{"compound": "Mg4Rh3Zn", "space_group": "I4/mmm", "method": "r²SCAN", "E_f [eV/atom]": -0.4}